Br on a lattice site (BrC) in C (space group Fd$\bar{3}$m, #227) was studied in DD-RSH-CAM, where its distance between Br and its nearest neighbor C in the +3 charge state equals 1.83 Å, its displacement of Br from the lattice site in charge state +3 equals 0.01 Å, its distance between Br and its nearest neighbor C in the +2 charge state equals 1.82 Å, its displacement of Br from the lattice site in charge state +2 equals 0.12 Å, its distance between Br and its nearest neighbor C in the +1 charge state equals 1.83 Å and its displacement of Br from the lattice site in charge state +1 equals 0.28 Å.